First-principles data

Task: estimate the SevenNet-l3i5 (machine-learned potential) result for Ga5PAs3Sb (R3m).
Answer: average volume per atom 24.2 Å3/atom

Task: estimate the PET-OMat-S+D3(BJ) (machine-learned potential) result for Ta3VO10 (Pm) (+1.6% biaxial strain in the (001) plane).
Answer: average volume per atom 13.8 Å3/atom